r2SCAN gives molybdenum carbide (MoC) (space group #194) a Debye temperature (elastic) of 769.2 K. Experiment gives MoC (phase not stated) a Debye temperature of 620 K.
PBEsol predicts that MnPd3 intermetallic (space group #194) has a Debye temperature (elastic) of 307.2 K.
PBEsol gives lanthanum bismuth telluride (La2BiTe) (space group #67) a Debye temperature (elastic) of 198.9 K.
r2SCAN gives CrPt2Al4 intermetallic (space group #166) a Debye temperature (elastic) of 435.0 K.
r2SCAN gives double perovskite Ba2MgWO6 (space group #225) a Debye temperature (elastic) of 472.2 K.
PBEsol gives wolframite-type GaNbO4 a Debye temperature (elastic) of 554.8 K.
PBEsol gives Ag2 Mg1 S3 Se1 Zr1 (space group #6) a Debye temperature (elastic) of 243.9 K.
PBEsol gives Ba4Hf3TiO11 (space group P4mm) a Debye temperature (elastic) of 452.7 K.
HSE06 gives Si1 Sn1 (space group #156) a Debye temperature (elastic) of 338.5 K.
r2SCAN predicts that Ag4Bi (space group C2/m) (on the lattice of Ag4Sn) has a Debye temperature (elastic) of 187.5 K.
r2SCAN gives indium thallium hydride (InTlH6) (space group #225) a Debye temperature (elastic) of 296.2 K.
PBEsol predicts that PbLaPSe (space group R3m) has a Debye temperature (elastic) of 230.9 K.
PBEsol gives LuSb2O4Cl (space group P4/mmm) a Debye temperature (elastic) of 351.6 K.
r2SCAN predicts that NaCuI6 (space group P-1) (on the lattice of NaAuI6) has a Debye temperature (elastic) of 85.07 K.
PBEsol gives Mo3Nb7 intermetallic (space group #12) a Debye temperature (elastic) of 294.1 K.
HSE06 gives TaMoCo3Ni3 intermetallic (space group #38) a Debye temperature (elastic) of 484.1 K.
LDA gives 4H-SiC a Debye temperature (elastic) of 1164 K. Measurements on SiC (P63mc) find a Debye temperature of 1300 K (4H, 300 K).
PBEsol predicts that As1 Hg3 I3 (space group #6) has a Debye temperature (elastic) of 83.77 K.
HSE06 predicts that RhInCu2 intermetallic (space group #25) has a Debye temperature (elastic) of 294.0 K.
r2SCAN predicts that RhPt5 (space group Cmmm) has a Debye temperature (elastic) of 257.9 K.
PBEsol gives Cd2Zn4S3Se3 (space group P3m1) a Debye temperature (elastic) of 260.4 K.
PBEsol gives calcium selenide (Ca2Se3) (space group #2) a Debye temperature (elastic) of 241.8 K.
r2SCAN predicts that magnesium gallium nitride (Mg2GaN) (space group #166) has a Debye temperature (elastic) of 427.6 K.
optPBE-vdW predicts that zinc aluminum tin nitride (ZnAl2SnN4) (space group #121) has a Debye temperature (elastic) of 606.1 K.